{"formula": "hafnium oxide", "sg": "Pca21", "case": "La-for-Hf substitution (La_{Hf}), charge 0, spin 1/2, about C1 symmetry, nucleus: Hf with 7 O at 2.04 to 2.25 Å, 3.13 Å from the atom with the most spin", "xc": "DD-PBE0 on HSE06 geometries", "remark": "a lower, rearranged state exists; the electron may be partly the host's own; the isotropic part lacks core polarization", "¹⁷⁷Hf isotropic hyperfine parameter a_iso [MHz]": -6.58, "¹⁷⁷Hf anisotropic hyperfine parameter b (A∥ = a + 2b) [MHz]": -0.29}
{"formula": "amorphous In-Zn oxide (In:Zn = 1:5)", "case": "Zn atom (neighbours O at 1.94, 2.00 and 2.02 Å; H at 1.61 Å; nearest metal In at 2.85 Å; 1.61 Å from the defect) at an O vacancy with one H 4.0 Å away (charge -1; as H on metal; the missing O was bonded to 4 Zn; the metals nearest to the vacant site are In at 1.9 Å, Zn at 2.0 Å, Zn at 2.0 Å, Zn at 2.0 Å and In at 3.2 Å)", "xc": "HSE06 on r2SCAN geometries", "remark": "such values missed their lab check; a learned potential made the glass; it may ionize in a larger cell; metals trap two of the electrons, and in HSE06 such forms are almost never as stable as charge +1", "nuclear quadrupole coupling constant C_Q of ⁶⁷Zn [MHz]": 11.5, "η (EFG)": 0.87}
{"formula": "single HCl molecule on free-standing graphene with a 6-atom ring vacancy", "case": "dissociatively chemisorbed", "xc": "rev-vdW-DF2 on r2SCAN+rVV10 geometries", "remark": "one such state, which may not be the lowest", "largest counter-aligned local moment, magnitude within its PAW sphere [Bohr magnetons]": 0.50, "largest local magnetic moment (magnitude, within the PAW sphere) [Bohr magnetons]": 0.50}
{"formula": "Cd-substituted γ-InSe (R3m, 2% Cd on the In site, 3.4×10²⁰ cm⁻³)", "case": "bulk, neutral dopants in a periodic supercell, site with 3 Se and 1 In neighbors above the layer midplane (along z), pristine r2SCAN+rVV10 lattice constants, 3m site symmetry, SOC neglected", "xc": "r2SCAN on r2SCAN+rVV10 geometries", "remark": "not checked against measurements; another form is close in energy, and other methods may prefer it", "depth of the Fermi level below the VBM (pristine host, same hole density, compensating jellium) [eV]": 0.239}
{"formula": "amorphous ternary oxide containing gallium and zinc in a mole ratio of 2 to 1", "case": "Ga atom (with a share of the trapped electrons; neighbours O at 1.85, 1.92 and 1.97 Å; nearest metal Ga at 2.37 Å; 1.68 Å from the defect) at an O vacancy (charge 0; the missing O was bonded to 3 Ga; nearest metals Ga at 1.6 Å, Ga at 1.7 Å, Zn at 3.4 Å, Zn at 3.4 Å and Ga at 3.5 Å)", "xc": "r2SCAN ΔSCF", "remark": "not checked against measurements; a learned potential made the glass; includes a lasting rearrangement of the glass", "ΔBE(Ga 2p) relative to the Ga mean in the defect-free film [eV]": -0.21}
{"formula": "clean (10-10)-oriented AlN surface", "case": "N atom (bonded to N and O) of intact adsorbed N2O, adsorbate coverage of 1.08 per nm²", "xc": "PBEsol ΔSCF on r2SCAN+rVV10 geometries", "remark": "not checked against measurements; less sure, as electrons probably drifted into a level that the hole pulls down", "core-level N 1s binding-energy shift (relative to N bonded to N and O in gaseous N2O) [eV]": -6.83}
{"formula": "reaction Ir(MeCp)(cod)* + O* → Ir(cyclo[CH2CH2CHCHCH2CHCHCH])(MeCp)* + OH* on Ir(100)", "case": "cod: 1,5-cyclooctadiene", "xc": "harmonic transition-state theory on r2SCAN+rVV10//rev-vdW-DF2", "remark": "the same calculation in rev-vdW-DF2 missed its lab check on barriers; an adsorbate's ring lies on the surface, and has nearly left its metal; close to its periodic image, so may depend on the cell's size", "log10 kb (s⁻¹ per site, unit coverages) at 300 °C": -28.7}
{"formula": "wurtzite GaN", "sg": "P63mc", "case": "Ca on Ga's site next to Mn on Ga's site, charge -1, spin 2, about Cs symmetry, nucleus: Ca with 4 N at 2.22 to 2.26 Å, part of the defect, 3.15 Å from the atom with the most spin", "xc": "r2SCAN on HSE06 geometries", "eQV_zz/h for ⁴³Ca [MHz]": -0.83, "Voronoi spin population of the atom [electrons]": 0.004}
{"formula": "Ca_Ga substitutional defect near the Al2O3/GaN(0001) interface", "case": "at a depth of 3.3 Å in GaN, measured from interface 1 between its Ga face (0001) and Al2O3", "xc": "r2SCAN meta-GGA", "remark": "one site in one model; shallow levels aren't counted", "equilibrium charge state with EF = E_VBM of GaN [e]": 1, "thermodynamically stable charge state at EF = E_CBM in GaN [e]": -1}
{"formula": "w-Al0.67Sc0.33N(0001) capacitor (Pt(111) electrodes, shorted, V = 0)", "case": "8 cation planes thick, ordered alloy with zigzag chains of the rarer cation, fcc Pt strained to fit the film, abrupt single-domain model, polarized from bottom to top, with one added H atom in the layer of cation plane 4 from the bottom, one per 55 Å², neutral cell, planes counted from the interface that the polarization points away from", "xc": "r2SCAN+rVV10", "remark": "not checked against measurements", "mean QTAIM charge of the cations in cation plane 1 [e]": 2.23, "mean QTAIM charge of the cations in cation plane 2 [e]": 2.23, "mean QTAIM charge of the cations in cation plane 3 [e]": 2.23, "mean QTAIM charge of the cations in cation plane 4 [e]": 2.23, "mean QTAIM charge of the cations in cation plane 5 [e]": 2.23, "mean QTAIM charge of the cations in cation plane 6 [e]": 2.22}
{"formula": "adsorbate-free α-Al2O3(1-102)", "case": "ordered monolayer of the thiol C6H6S (R-SH → RS* + H*, R = phenyl, H* on a surface anion), 2.74 molecules/nm², 2 per cell", "xc": "r2SCAN+rVV10 on rev-vdW-DF2 geometries", "remark": "this kind of calculation missed its lab check; such changes were mostly too negative", "surface-dipole contribution to the work function change on coating (vacuum-level step, no band bending) [eV]": 0.06}
{"formula": "YSi", "sg": "Cmcm", "case": "antisite disorder, long-range order parameter 0.75, where 1 is ordered and 0 random", "xc": "DFT (PBEsol)", "remark": "the lattice partly rebuilt itself on relaxing; a cell changed shape, which a film might not allow", "Fermi-level DOS per atom [states/(eV atom)]": 0.63, "per-atom energy increase over the pristine crystal [eV per atom]": 0.271}
{"formula": "bare WC(0001), ending in W", "case": "ordered monolayer of the amine C12H27N (R-NH2 → RNH2*, R = dodecyl), 3.9 molecules per nm², 2 per cell", "xc": "optB88-vdW on rev-vdW-DF2 geometries", "remark": "not checked against measurements; noisy by about 0.05 eV", "surface work function prior to functionalisation [eV]": 5.10}
{"formula": "OH-terminated amorphous SiO2 (4.1 OH nm⁻²)", "case": "Ti atom (in I2Ti; bonded to 2 I, and to 2 O of the surface) of the adsorbed product of the step O-H* + O-TiI3* → (O)2TiI2* + HI (earlier: TiI4 binds at O-H and loses I as HI), adsorbate coverage of 0.69 per nm²", "xc": "HSE06 ΔSCF on r2SCAN+rVV10 geometries", "remark": "not checked against measurements; one small patch, and a learned potential made the glass; the surface is metastable, as it has a lower form; the product may have lower forms; less sure for a transition metal in a compound", "core-level Ti 2p3/2 binding-energy shift (relative to Ti bonded to 4 I in gaseous titanium tetraiodide) [eV]": 0.36}
{"formula": "ordered Mg0.125Zn0.875Se", "sg": "F-43m", "case": "O-for-Se substitution (O_{Se}), site 16e of an ordered alloy, neighbours 3×Zn and 1×Mg, ⟨d⟩ = 2.47 Å, all Δμ = 0 (elemental references)", "xc": "rev-vdW-DF2 with HSE06 band edges", "remark": "not checked against measurements", "formation energy ΔEf with the Fermi level at the center of the bandgap [eV]": -1.39, "q minimizing the formation energy E_f(q) at EF = Eg/2 above the VBM [e]": 0.00}
{"formula": "C2H4 on the θ-CuAl2(101) surface terminated by Al and Cu", "xc": "detailed balance with unit sticking on optB88-vdW//rev-vdW-DF2", "remark": "the same calculation in rev-vdW-DF2 missed its lab check on binding energies", "log10 of the rate constant for desorption in s⁻¹ at 200 °C": 10.9, "log10 of the rate constant for desorption in s⁻¹ at 300 °C": 11.8, "log10 of the rate constant for desorption in s⁻¹ at 400 °C": 12.5}
{"formula": "single Au atom adsorbed on Rh(111) at a biaxial strain of −1.5%", "xc": "transition-state theory on PBEsol", "remark": "not checked against measurements; only a scale, as the barrier is under 3 kT", "single-path hopping rate in the most favourable direction at 250 °C [s⁻¹]": 6.3e+10, "single-path hopping rate in the most favourable direction at 400 °C [s⁻¹]": 1.2e+11}
{"formula": "the aqueous cleavage of the Si-Sb bond of Si(OH)3-SbH2 (a cluster model of antimony-doped silicon) by HF", "case": "3 further explicit waters, etchant at 1 mol/L, associative path", "xc": "LC-ωPBE-D3(BJ)/SMD//B3LYP-D4", "remark": "this method missed its lab check; the change with temperature is unreliable", "common logarithm of the transition-state theory (TST) rate per bond per second in 1 molar etchant at 80 °C": 2.5}
{"formula": "adlayer of chd on Al/Ru-terminated RuAl(110)", "case": "1.01 nm² cell, chd: 1,3-cyclohexadiene", "xc": "r2SCAN+rVV10//rev-vdW-DF2", "remark": "not checked against measurements; the slab's lower magnetic state isn't used", "mean energy of adsorption per adsorbed species at 1.0 nm⁻² (more negative = stronger binding, zero = unbound) [eV]": -2.31, "mean energy of adsorption per adsorbed species at 2.0 nm⁻² (more negative = stronger binding, zero = unbound) [eV]": -2.39, "mean energy of adsorption per adsorbed species at 3.0 nm⁻² (more negative = stronger binding, zero = unbound) [eV]": -2.02, "mean energy of adsorption per adsorbed species at 3.9 nm⁻² (more negative = stronger binding, zero = unbound) [eV]": -1.57}
{"formula": "splitting of surface-bound MoOCl4 into adsorbed MoCl4 and one oxygen adatom on the silicon-terminated (112) face of tetragonal MoSi2 precovered with 7.3 hydrogen atoms per square nanometer", "case": "simulation cell of 1.24 nm² in the surface plane", "xc": "rev-vdW-DF2", "remark": "this method missed its lab check on clean surfaces' barriers; the barrier may be too high, as the path starts above the reactants' lowest state; the surface itself rearranges; the layer rearranges into a higher form than its reference, and a lower one may exist; any barrier to entering the layer is left out", "apparent activation energy relative to the gas-phase reactant [eV]": -1.16}
{"formula": "SiBr(CH3)2* fragmentation step giving SiBrCH3* + CH3* on an W(110) slab", "xc": "harmonic transition-state theory on RPBE//rev-vdW-DF2", "log10 of the forward rate constant in s⁻¹ at 200 °C": 6.9, "log10 of the forward rate constant in s⁻¹ at 300 °C": 7.7, "log10 of the forward rate constant in s⁻¹ at 400 °C": 8.3, "log10 kb (s⁻¹ per site, unit coverages) at 300 °C": 10.8}
{"formula": "second transition state in the aqueous oxidation of the Si-H bond of Si(OSiH3)(SiH3)2-H (a cluster model of silicon's native oxide) by ClO⁻", "case": "3 further explicit waters, etchant at 1 mol/L, multistep oxidation; at this point: H-O forms, Si-H breaks and O-Cl breaks", "xc": "B3LYP-D4/C-PCM", "Si–H distance to the leaving group [angstrom]": 1.600, "magnitude of the imaginary wavenumber [cm-1]": 311}
{"formula": "zero-bias MIM junction of FE HfO2(001) (Pca2_1) with W(110) on both sides", "case": "film thickness 10 cation planes, BCC W electrodes strained to the film, sharp interfaces, single domain, cubic fluorite reference for P", "xc": "PBEsol on r2SCAN+rVV10 geometries", "remark": "not checked against measurements", "out-of-plane internal field E_int in the film (positive if parallel to the polarization) [MV/cm]": 2.0}
{"formula": "Mo(110), with half a layer of O in threefold hollows (2×1)", "case": "one impact of a neutral 25 eV Ar atom, incident along the normal, on a line that passes 0.97 Å from Mo 0.1 Å below the top and 1.70 Å from Mo at the top, slab at 0 K, at the moment of the greatest force on the projectile", "xc": "r2SCAN molecular dynamics", "remark": "one trajectory, not a mean", "force acting on the projectile [eV/Å]": 41.8, "distance r from the incident particle to the nearest Mo atom [angstrom]": 1.64, "depth of the projectile relative to the highest host atom (positive below, negative above) [angstrom]": -1.05, "projectile's kinetic energy [eV]": 7.10}
{"formula": "S at the (11-24)[1-100] symmetric tilt boundary in hexagonal close-packed Ru", "case": "solute coverage 1.55 atoms/nm²", "xc": "r2SCAN meta-GGA", "remark": "this method missed its lab check", "impurity segregation energy at its preferred segregation site, relative to its preferred site in bulk ruthenium (negative if bound) [eV]": -2.37}
{"formula": "hydroxylated h-La2O3(0001) (10.0 OH nm⁻²)", "case": "band of the bend of OH bonded to three La (mixed with the bend of OH bonded to Hf and two La; the 2nd highest in wavenumber of 3 such; 2 modes per cell) at the reacting site after the step O-H* + HfCl4 → O-HfCl3* + HCl, lateral cell size 1.2 nm²", "xc": "rev-vdW-DF2", "remark": "such values missed their lab check in r2SCAN+rVV10; one of several forms of this termination; the product may have lower forms", "harmonic freq. (intensity-weighted avg.) [cm-1]": 625}
{"formula": "adsorbate-free GaAs(001) with the c(4×4)α structure", "case": "reaction GaCl3(g) → GaCl2* + Cl* (dissociative adsorption; GaCl2 goes to the As atom and Cl to the Ga atom) at the two atoms of one dimer (bare Ga and bare As), dimer in the middle position of its block, in-plane cell area 1.28 nm²", "xc": "rev-vdW-DF2//r2SCAN+rVV10", "remark": "not checked against measurements", "adsorption energy before reaction (negative if bound) [eV]": -1.24, "reaction energy ΔE, separated reactants → product [eV]": -0.93}
{"formula": "Nb4N3", "sg": "I4/mmm", "case": "Na diffusion via vacancies, at a Nb lattice site with a paired Nb vacancy, rich limits bounded by the pure elements or by spontaneously forming vacancies, no competing compounds included", "xc": "r2SCAN meta-GGA", "remark": "this method missed its lab check; diffusion in real samples may be far faster", "Nb-rich activation energy for diffusion via equilibrium vacancies [eV]": 5.25, "N-rich activation energy for diffusion via equilibrium vacancies [eV]": 3.62}
{"formula": "zircon-type ZrSiO4", "case": "H-vacancy pair (H_{i}–V_{O}), charge -1, atom: O with 1 Si at 1.62 Å and 2 Zr at 2.25 to 2.34 Å, 4.1 Å from the defect", "xc": "HSE06 ΔSCF on r2SCAN geometries", "remark": "such values missed their lab check", "EB(O 1s) − EB(O 1s, perfect crystal) [eV]": -0.75}
{"formula": "β-Si3N4(0001) functionalized with 6.0 NH2 and 6.0 NH per square nanometer", "case": "reaction N-H* + SiH3Cl → N-SiH3* + HCl (first ligand exchange), periodic cell with a 1.50 nm² cross section", "xc": "transition-state theory on HSE06-D3(BJ)//r2SCAN+rVV10 with a CCSD(T) cluster correction", "remark": "r2SCAN+rVV10 missed its lab check on barriers", "decadic logarithm of the rate of passage over the barrier (s⁻¹ per empty site) starting from gas at 1 Torr and 100 °C": -0.7, "decadic logarithm of the rate of passage over the barrier (s⁻¹ per empty site) starting from gas at 1 Torr and 200 °C": -0.4, "decadic logarithm of the rate of passage over the barrier (s⁻¹ per empty site) starting from gas at 1 Torr and 300 °C": -0.1, "decadic logarithm of the rate of passage over the barrier (s⁻¹ per empty site) starting from gas at 1 Torr and 400 °C": 0.1}
{"formula": "CdTe", "sg": "F-43m", "case": "in hydrostatic tension", "xc": "r2SCAN meta-GGA", "stored elastic energy at 0.8% mean normal strain [meV per atom]": 2.5, "stored elastic energy at 2% mean normal strain [meV per atom]": 14.8, "stored elastic energy at 4% mean normal strain [meV per atom]": 55.3, "stored elastic energy at 6% mean normal strain [meV per atom]": 116.1, "stored elastic energy at 8% mean normal strain [meV per atom]": 192.9, "stored elastic energy at 10% mean normal strain [meV per atom]": 282.0}
{"formula": "In-Ga-Zn oxide (amorphous, 2:1:3 metal atomic ratio)", "case": "O atom (neighbours Ga at 1.86 Å (which has 4 O), Zn at 2.00 Å (4 O), In at 2.17 Å (6 O), In at 2.57 Å (4 O); 3.58 Å from the defect) at an O vacancy holding one H (charge -1; as H on metal; the missing O was bonded to 1 In and 2 Zn; nearest metals Zn at 1.2 Å, In at 1.8 Å, Zn at 2.0 Å, Zn at 3.2 Å and Zn at 3.3 Å)", "xc": "LAK ΔSCF on r2SCAN geometries", "remark": "not checked against measurements; a learned potential made the glass; it may ionize in a larger cell; metals trap two of the electrons, and in HSE06 such forms are almost never as stable as charge +1; without the cell's charged background, about 0.2 eV higher per unit of positive charge", "ΔBE(O 1s) relative to the O mean in the defect-free film [eV]": -0.03}